At the PBEsol level, CSi9 (space group I-4) (remark: doubtful) shows a static εr of 14.9.